{"formula": "ordered PbCdSeTe0.5S0.5", "sg": "Pm", "case": "(1,1) superlattice", "xc": "r2SCAN", "mean distance from Te to its 6 nearest neighbours [Å]": 3.104, "mean distance from S to its 6 nearest neighbours [Å]": 2.942}